Computed values

tetragonal Br1 F2 K2 Na1 in P4/mmm was studied in r²SCAN with spin–orbit coupling, where its energy separation of the spin-split valence bands equals 0.00 meV, its spin-splitting parameter α of the valence band equals 0.00 eV Å, its spin-splitting energy ΔE (CB) equals 0.00 meV and its spin-splitting strength α in the conduction band equals 0.00 eV Å.

orthorhombic Ir1 Pt5 Rh6 in Immm was studied in r²SCAN, where its density of states at the Fermi energy equals 1.48 per eV per atom.

tetragonal Ag2 Ca3 Mg1 in P4/mmm was studied in r²SCAN, where its reflectivity (450 nm) equals 60 %, its reflectivity (550 nm) equals 59 %, its reflectivity (633 nm) equals 66 % and its reflectivity (650 nm) equals 67 %.

Within r²SCAN+rVV10, rhombohedral ordered Mg0.2Cd0.8S in R3m is found to have an E(VB) − E(VB−1) of 0.00 eV.

Within r²SCAN, orthorhombic TmRh4B4 is found to have a density of states at the Fermi energy of 0.40 per eV per atom.

Am4Pd3Au in Pmm2 was studied in r²SCAN, where its plasma energy equals 2.97 eV, its rms electron group velocity at EF equals 3.90 ×10⁵ m/s, its product of resistivity and mean free path equals 24.9 ×10⁻¹⁶ Ω m², its smallest intraband plasma frequency equals 2.89 eV, its highest plasma frequency ωp in any direction equals 3.06 eV and its resistivity × MFP along the best axis equals 23.6 ×10⁻¹⁶ Ω m².

Within r²SCAN, orthorhombic rubidium permanganate (RbMnO4) in Pnma is found to have an electron m* (∥ a) of 4.5 m0, an effective electron mass in the b direction of 7.0 m0 and an electron mass parallel to the c-axis of 9.1 m0.

Within r²SCAN+rVV10, monoclinic C8H19AlCl2N2 in P2_1 is found to have an E above hull of 115 meV/atom, a crystal binding energy relative to isolated atoms of 4.15 eV/atom and a crystal density of 1.34 g cm⁻³.

orthorhombic Ge3 Ir2 Y3 in Cmcm was studied in r²SCAN, where its 11 component of the elastic stiffness tensor in Voigt notation equals 215 GPa, its 12 component of the elastic stiffness tensor in Voigt notation equals 75.5 GPa, its 13 component of the elastic stiffness tensor in Voigt notation equals 85.7 GPa, its 22 component of the elastic stiffness tensor in Voigt notation equals 185 GPa, its 23 component of the elastic stiffness tensor in Voigt notation equals 69.9 GPa and its 33 component of the elastic stiffness tensor in Voigt notation equals 180 GPa.

Within r²SCAN+U, olivine lithium iron arsenate is found to have a number of 2p electrons per oxygen atom in filled states of 5.1 and a barycentre of the filled part of the O 2p band referenced to the valence band edge Ev of -4.37 eV.

triclinic C19H12BrN3O2 in P-1 was studied in r²SCAN+rVV10 shifted to the HSE06 gap, where its refractive index at 589 nm nearly normal to the bc plane equals 1.67, its n(589 nm) at 26° from c equals 2.13 and its refractive index for 589 nm light polarised at an angle of 6° to the b-axis equals 2.25.

Within r²SCAN, Pd in Fm-3m is found to have an imaginary dielectric function ε2 (interband only) at 0.5 eV of 52, an imaginary dielectric function ε2 (interband only) at 0.75 eV of 48, an imaginary dielectric function ε2 (interband only) at 1 eV of 41, an imaginary dielectric function ε2 (interband only) at 1.25 eV of 34, an imaginary dielectric function ε2 (interband only) at 1.5 eV of 29 and an imaginary dielectric function ε2 (interband only) at 2 eV of 18.

Within r²SCAN, YbGa2 in P63/mmc is found to have an average interband ε₂ between 800 and 2500 nm of 29.

tetragonal Cd1 Rh2 Ti1 in P4/mmm was studied in r²SCAN, where its reflectance dip wavelength equals 480 nm and its reflectance at the dip minimum equals 45 %.

monoclinic Mo1 Ru2 in C2/m was studied in r²SCAN, where its lightness (L*) equals 84, its a* equals 1, its b* value equals -1 and its CIELAB chroma C* equals 1.

K2Co3(SO4)3(OH)2·2H2O in Cmc21 was studied in r²SCAN+U, where its heat of formation equals -1.6 eV/atom.

Within r²SCAN, rhombohedral Pt2 Zn15 Zr2 in R-3m is found to have a Zr-4d N(EF) per eV per Zr atom of 1.08, a Pt-5d N(EF) per eV per Pt atom of 0.23 and a Zn-3d N(EF) per eV per Zn atom of 0.008.

rhombohedral Cu2 Ir1 K2 O6 in R-3m was studied in r²SCAN, where its absolute value of the spin moment μS at the Cu site (SOC included) equals 0.33 Bohr magnetons.

orthorhombic Ga1 Mo1 Sc1 in Imma was studied in r²SCAN, where its imaginary dielectric function ε2 (interband only) at 3 eV equals 13 and its imaginary dielectric function ε2 (interband only) at 5 eV equals 8.5.

Within r²SCAN, VFeRh4Zn2 in P4/mmm is found to have an imaginary dielectric function ε2 (interband only) at 0.5 eV of 37, an imaginary dielectric function ε2 (interband only) at 0.75 eV of 35, an imaginary dielectric function ε2 (interband only) at 1 eV of 41, an imaginary dielectric function ε2 (interband only) at 1.25 eV of 43, an imaginary dielectric function ε2 (interband only) at 1.5 eV of 40 and an imaginary dielectric function ε2 (interband only) at 2 eV of 36.

Within r²SCAN+rVV10, Cs2Tl2Te2Se in C2/m is found to have a reflectance dip wavelength of 480 nm and a reflectance at the dip minimum of 18 %.

trigonal C2 Nb3 Sn2 Zr1 in P3m1 was studied in r²SCAN, where its absorption cross section per unit volume of a small sphere in water from 400 to 700 nm equals 14 μm²/μm³ and its absorption cross section per unit volume of a small sphere in water from 700 to 1350 nm equals 5.8 μm²/μm³.

monoclinic Pt2 Rh3 Ru4 in C2/m was studied in r²SCAN, where its shortest Ru–Rh distance equals 2.64 Å and its shortest Ru–Pt distance equals 2.65 Å.

monoclinic Co1 Er2 Si2 in C2/m was studied in r²SCAN, where its Vzz at the Co nucleus equals 5.18 ×10²¹ V/m², its (Vxx − Vyy)/Vzz at the Co site equals 0.80, its size of the Co NMR quadrupolar coupling CQ equals 52.6 MHz and its maximum cobalt nuclear quadrupole resonance (NQR) frequency equals 10.5 MHz.